Calculated properties

## K7LiSc8Cl16F16 [C2]
r²SCAN results
mass density: 2.38 g/cm³
energy above the lowest-energy combination of other phases: 13 meV atom⁻¹
E_coh per atom: 4.74 eV/atom